DFT results

PBEsol+D3(BJ) predicts that AgIn3 intermetallic in P-6m2 (remark: doubtful: it includes the strain energy of another functional's geometry) has a ΔHf of 0.1 eV/atom.